DFT results

With LDA, we obtain for ZrSi [P21/m] a density of states N(E) averaged over approximately EF ± 0.4 eV of 0.321 states/eV per atom.